| compound | space group | system | functional | remark | enthalpy of formation [eV/atom] |
|---|---|---|---|---|---|
| tetragonal Y2Sc5InN8 | #123 | - | r2SCAN | - | -1.8 |
| orthorhombic CuGaSSe | #25 | - | PBE | - | -0.5 |
| Zr3GeO8 | I-42m | - | PBE | doubtful: it includes the strain energy of another functional's geometry | -3.0 |
| orthorhombic TaTi2VSi4 | #25 | - | PBE | - | -0.4 |
| trigonal NbWCN | #156 | - | PBEsol | - | -0.5 |
| Al2TeSe | R3m | - | PBE+D3(BJ) | - | -0.4 |
| C15 LuFe2 | #227 | moments aligned ferromagnetically | PBEsol | doubtful: it includes the strain energy of another functional's geometry | -0.2 |
| tetragonal B2NAs | #115 | - | PBE | - | 0.1 |